Computed values

Formula  System  Method  Remark  Mean reaction energy per molecule [eV]
amorphous SiO2 surface bearing 4.1 OH groups per nm²  full inhibitor layer of 3-hexyne (bound by hexyne + H* → C6H11*), 1.45 nm² cell, 3.4 molecules per nm²  optB88-vdW//r²SCAN+rVV10  r2SCAN+rVV10 missed its lab check on layers' densities and losses; one patch of a glass that a learned potential made; the slab has a lower form; this layer may not form  -1.58